First-principles data

gaseous ZnCl(NEtMe), name: chloro(ethylmethylamido)zinc
functional: ωB97M-V//ωB97X-D3(BJ)
zinc 4s content of the orbital containing the added electron in the relaxed negative ion: 53 %
chlorine 3p content of the orbital containing the added electron in the relaxed negative ion: 9 %
nitrogen 2p content of the orbital containing the added electron in the relaxed negative ion: 7 %
nitrogen 2s content of the orbital containing the added electron in the relaxed negative ion: 4 %
weight of the relaxed anion's excess-electron orbital outside the span of the occupied free-atom shells: 23 %
√⟨r²⟩ of the excess-electron orbital at the anion's equilibrium structure: 2.1 Å

gaseous Zn(OAc)2, name: bis(acetato)zinc
functional: ωB97M-V//ωB97X-D3(BJ)
zinc 4s content of the orbital containing the added electron in the relaxed negative ion: 60 %
oxygen 2p content of the orbital containing the added electron in the relaxed negative ion: 16 %
weight of the relaxed anion's excess-electron orbital outside the span of the occupied free-atom shells: 20 %
√⟨r²⟩ of the excess-electron orbital at the anion's equilibrium structure: 2.0 Å